Simulation summary

PBE gives CoRh in P-6m2, no. 187 a magnetic moment of 1.28 Bohr magnetons per atom.

PBEsol predicts that Fe in I4/mmm, no. 139 (-1.2% biaxial strain parallel to (110)) has a magnetic moment of 0.00 Bohr magnetons per atom. As measured, Fe (bct, I4/mmm) has a saturation moment per atom of 2.2 μB (40 K, 0.8 nm film on MgO(001), Au capped, polarised neutron reflection).

r2SCAN predicts that Ru<sub>3</sub>Ag in Pm-3m, no. 221 (cell parameters taken from Ru<sub>3</sub>Rh) has a magnetic moment of 0.75 Bohr magnetons per atom.

PBE gives G-phase Co<sub>16</sub>Zr<sub>6</sub>Ge<sub>7</sub> a magnetic moment of 0.00 Bohr magnetons per atom.

WC gives Ag<sub>2</sub>Co<sub>3</sub>Ru in Pmmm, no. 47 (cell parameters taken from RuCo<sub>3</sub>Ni<sub>2</sub>) a magnetic moment of 0.80 Bohr magnetons per atom.

PBEsol gives CoTiPr<sub>2</sub>O<sub>6</sub> in Fm-3m, no. 225 a magnetic moment of 0.41 Bohr magnetons per atom.

LDA (VWN) gives NiO in Fm-3m (remark: not the ground state) a magnetic moment of 0.00 Bohr magnetons per atom.

r2SCAN predicts that Mn<sub>8</sub>MgO<sub>13</sub> in R-3, no. 148 has a magnetic moment of 1.45 Bohr magnetons per atom.